DFT results

Cu Σ9(114) GB (form II) by r²SCAN (relaxing) → excess volume Vex 0.262 Å, area-specific resistance 0.1028 fΩ m²
(20-21) grain boundary in ruthenium with oxygen occupying interstitial position 1 by DFT-r2SCAN → excess volume Vex 0.386 Å, area-specific resistance 0.8229 fΩ m²